Simulation summary

Hf3CP (space group Cmcm), B_C defect, 1 out of 6 | PET-MAD-S 1.6 (machine-learned potential) | substitution energy: 1.12 eV
Rb2PtBr2I4 (space group I4/mmm), S_Br defect, 1 out of 8 | DFT (PBEsol) | substitution energy: 1.92 eV
TiPd2Zn (space group I4/mmm), Nb_Ti defect, 1 out of 8 | PET-OMat-S (machine-learned potential) | substitution energy: 1.07 eV
zircon-type scandium vanadate, Ta_V defect, 1 out of 6 | r²SCAN+SOC (remark: doubtful: it includes the strain energy of another functional's geometry) | substitution energy: -0.59 eV
Au9CuIn2 (space group P4/mmm), Ni substituting for Au (site 3 of 4), 1 in 18 | MACE-MPA-0 (machine-learned potential) | substitution energy: 0.24 eV
VCr2Mn (space group I4/mmm), Cd_Mn defect, 1 out of 8 | optB86b-vdW (remark: doubtful: it includes the strain energy of another functional's geometry) | substitution energy: 3.11 eV
Ba2WO5 (space group Pnma), Se_O defect (site 3 of 4), 1 out of 20 | DFT (r2SCAN) | substitution energy: 3.93 eV
LaCoBN (space group P4/nmm), C_B defect, 1 out of 8 | r²SCAN+SOC | substitution energy: 1.01 eV
In7PAsSb5 (space group P1), Se_Sb defect (site 4 of 5), 1 out of 10 | r²SCAN+rVV10 (remark: doubtful) | substitution energy: -0.27 eV
SnSi9 (space group I-4), Ga_Sn defect, 1 out of 4 | DFT (r2SCAN) (remark: doubtful) | substitution energy: 0.13 eV
Sc4AgZn2In (space group R-3m), Mg_Zn defect, 1 out of 8 | DFT (r2SCAN) | substitution energy: 0.54 eV
Y2FePt3Ge4 (space group P-4m2), Pd_Pt defect (4-fold site), 1 out of 12 | vdW-DF-cx (remark: doubtful: it includes the strain energy of another functional's geometry) | substitution energy: 0.31 eV
Ni5AuCu2In4 (space group P3m1), Ag_Cu defect (next to 3 Au, 5 In and 6 Ni), 1 out of 6 | OFR2 (remark: doubtful: it includes the strain energy of another functional's geometry) | substitution energy: 0.19 eV
orthorhombic perovskite calcium titanate, In_Ca defect, 1 out of 8 | r²SCAN+rVV10 (remark: doubtful: it includes the strain energy of another functional's geometry) | substitution energy: 5.02 eV
Y2Sc6O (space group Fm-3m), F_O defect, 1 out of 4 | SevenNet-l3i5 (machine-learned potential) | substitution energy: 0.85 eV
germanium disulfide (space group Fdd2), Li_Ge defect (site 1 of 2), 1 out of 12 | rev-vdW-DF2 (remark: doubtful: it includes the strain energy of another functional's geometry) | substitution energy: 1.74 eV
Mg2Ir5AlB2 (space group P4/mbm), Co_Ir defect (4-fold site), 1 out of 20 | DFT (r2SCAN) | substitution energy: 0.62 eV
YCu4Ga (space group Cmmm), In substituting for Ga, 1 in 6 | hybrid DFT (HSE06) | substitution energy: 0.57 eV
Sr2Cu3InSn4 (space group C222), La_Sr defect, 1 out of 6 | DFT (r2SCAN) | substitution energy: -0.52 eV
AuCu6Sn5 (space group P-6m2), Mn substituting for Cu (site 1 of 3), 1 in 18 | hybrid DFT (HSE06) | substitution energy: 0.38 eV
Ti2TaNbN4 (space group I4/mmm), C substituting for N (next to 1 Nb, 1 Ta and 4 Ti), 1 in 20 | DFT (r2SCAN) | substitution energy: 1.04 eV
BaAg2Sb2 (space group Cmme), La_Ba defect, 1 out of 6 | r²SCAN+SOC (remark: doubtful: it includes the strain energy of another functional's geometry) | substitution energy: 0.17 eV
Cd7HgS6Te2 (space group P3m1), As_S defect (site 1 of 6), 1 out of 18 | SevenNet-0+D3(BJ) (machine-learned potential) | substitution energy: 1.80 eV
In3Al2P3Sb2 (space group Cm), N substituting for P (site 3 of 3), 1 in 9 | PET-OMAD-S+D3(BJ) (machine-learned potential) | substitution energy: 0.00 eV
Mo2CrMn3 (space group R-3m), V substituting for Cr, 1 in 4 | DFT (r2SCAN) | substitution energy: -0.50 eV
In2Ti2O7 (space group C2/m), H_O defect (2-fold site), 1 out of 21 | DFT (r2SCAN) | substitution energy: 5.38 eV
SrAg2SnS3Se (space group P1), V substituting for Sn, 1 in 4 | DFT (r2SCAN) | substitution energy: -1.02 eV
diphosphorus trisulfide (space group Pmn21), As_P defect, 1 out of 16 | rVV10 | substitution energy: 0.05 eV
Sc2TiO5 (space group Cmc21), Mn_Sc defect (site 1 of 2), 1 out of 12 | DFT (r2SCAN) | substitution energy: 4.78 eV
Ga2Si2O7 (space group P21/c), Al_Ga defect, 1 out of 8 | hybrid DFT (HSE06) | substitution energy: -2.92 eV
CaB2H8 (space group P42/m), Y_Ca defect, 1 out of 4 | DFT (r2SCAN) | substitution energy: 1.47 eV
3R-LaCuO2, Mo_Cu defect, 1 out of 8 | DFT (r2SCAN) | substitution energy: 2.43 eV